Computed values

At the r²SCAN level, NaBi2ScO6 in No. 146 shows a theoretical direct gap Eg^dir of 1.12 eV and a theoretical band gap with SOC of 1.08 eV.